First-principles data

formula & case & method & remark & C_Q(¹⁷O) [MHz] \\
\hline
amorphous GaZnO_x (Ga/Zn = 1/1) & O atom (bonded to 1 Ga and 2 Zn; to 2 Ga and 1 Zn without the defect; 2.36 Å from the defect) at an O vacancy (charge +2; the missing O was bonded to 2 Ga and 1 Zn; nearest metals Ga at 1.6 Å, Ga at 2.0 Å, Zn at 2.0 Å, Zn at 3.0 Å and Zn at 3.4 Å) & HSE06 on r²SCAN geometries & such values missed their lab check; a learned potential made the glass; includes a lasting rearrangement of the glass & 5.18 \\